compound  system  theory  remark  minimum energy thermochemically required for the reaction at 0 K [eV]
gas-phase dissociative electron attachment e⁻ + SnCl4(OMe2) → SnCl3(OMe2)⁻ (as loosely held pieces) + Cl  -  r2SCAN-D4//ωB97X-D3(BJ)  not checked against measurements  -0.39
gas-phase ion-pair formation e⁻ + WCl5(NHMe) → WCl4(NHMe)⁺ + Cl⁻ + e⁻  -  r2SCAN-D4//ωB97X-D3(BJ)  not checked against measurements  6.65
polar dissociation of an isolated TiF₂Cl molecule to TiF₂⁺ and Cl⁻ by electron impact  -  ωB97M-V//ωB97X-D3(BJ)  not checked against measurements  9.01
gas-phase DEA reaction SeH(SiH₃) + e⁻ → Se(SiH₃)⁻ + H  -  ωB97M-V//ωB97X-D3(BJ)  not checked against measurements  0.62
gas-phase ion-pair formation e⁻ + Se(NEtMe)(OH) → Se(NEtMe)⁺ + OH⁻ + e⁻  -  PBE0-D3(BJ)//ωB97X-D3(BJ)  not checked against measurements  8.56
the gas-phase dissociative electron attachment e⁻ + SiCl(SH) → SiCl + SH⁻  -  B2GP-PLYP-D3(BJ)//ωB97X-D3(BJ)  not checked against measurements  1.42
gas-phase DEA reaction TaO₂Br + e⁻ → TaOBr + O⁻  -  B2GP-PLYP-D3(BJ)//ωB97X-D3(BJ)  not checked against measurements; a ground state's spin is unsure  5.74
the gas-phase dissociative ionization e⁻ + CH3CHF → CH3CF⁺ + H + 2 e⁻  parent molecule: 1-fluoroethyl radical  r2SCAN-D4//ωB97X-D3(BJ)  not checked against measurements  12.59
gas-phase EI fragmentation pathway NH₂Cl + e⁻ → NH₂ + Cl⁺ + 2e⁻  -  CCSD(T)//ωB97X-D3(BJ)  not checked against measurements  15.41
gas-phase ion-pair formation e⁻ + AlH2(nBu) → AlH2⁻ + nBu⁺ (rearranged) + e⁻  -  CCSD(T)//ωB97X-D3(BJ)  not checked against measurements  9.35
gas-phase dissociative electron attachment e⁻ + GeH3Me → GeH3 + CH3⁻  -  CCSD(T)//ωB97X-D3(BJ)  not checked against measurements  3.27
the gas-phase dissociative electron attachment e⁻ + GeMeCl2 → GeMeCl + Cl⁻  -  ωB97M-V//ωB97X-D3(BJ)  not checked against measurements  -1.02
the gas-phase dissociative electron attachment e⁻ + Hguan → (CH3)2NC(NH)NCH(CH3)2 + iPr⁻  parent molecule: N,N'-diisopropyl-N'',N''-dimethylguanidine  PBE0-D3(BJ)//ωB97X-D3(BJ)  not checked against measurements  3.54
gas-phase dissociative ionization e⁻ + Mo(CO)(CNMe) → Mo(CO)⁺ + CNMe + 2 e⁻  CNMe: methyl isocyanide  r2SCAN-D4//ωB97X-D3(BJ)  not checked against measurements; a ground state's spin is unsure  8.61
gas-phase dissociative ionization e⁻ + TiCp(NH2) → TiCp + NH2⁺ + 2 e⁻  -  r2SCAN-D4//ωB97X-D3(BJ)  not checked against measurements; a ground state's spin is unsure  15.25
polar dissociation of an isolated YOCl molecule to YCl⁺ and O⁻ by electron impact  -  ωB97M-V//ωB97X-D3(BJ)  not checked against measurements  11.62
gas-phase dissociative ionization e⁻ + PdCp(OH) → PdCp⁺ + OH + 2 e⁻  -  B2GP-PLYP-D3(BJ)//ωB97X-D3(BJ)  not checked against measurements; a ground state's spin is unsure  9.46
ionizing electron–TiCl₃(NCO) collision producing TiCl₃ + NCO⁺ + 2e in the gas phase  -  r2SCAN-D4//ωB97X-D3(BJ)  not checked against measurements  15.95
the gas-phase dissociative ionization e⁻ + AlH2(NH3) → AlH2⁺ + NH3 + 2 e⁻  -  PBE0-D3(BJ)//ωB97X-D3(BJ)  not checked against measurements  8.23
the gas-phase dissociative electron attachment e⁻ + MoO2(NMe2)2 → MoO(NMe2)2⁻ + O  -  ωB97M-V//ωB97X-D3(BJ)  not checked against measurements  5.74
gas-phase dissociative ionization e⁻ + SeCl(NHMe) → SeCl + NHMe⁺ (rearranged) + 2 e⁻  -  CCSD(T)//ωB97X-D3(BJ)  not checked against measurements  8.48
gas-phase DEA reaction CrO₃ + e⁻ → CrO₂⁻ + O  -  ωB97M-V//ωB97X-D3(BJ)  not checked against measurements; unsure, as CCSD(T) disagrees; the double hybrid and the other functionals disagree  1.41
gas-phase dissociative electron attachment e⁻ + P(iPr)Cl2 → PCl2 + iPr⁻  -  CCSD(T)//ωB97X-D3(BJ)  not checked against measurements  3.09
dissociative electron attachment to gas-phase BH(PH₃) producing BH⁻ and PH₃  -  B2GP-PLYP-D3(BJ)//ωB97X-D3(BJ)  not checked against measurements  0.77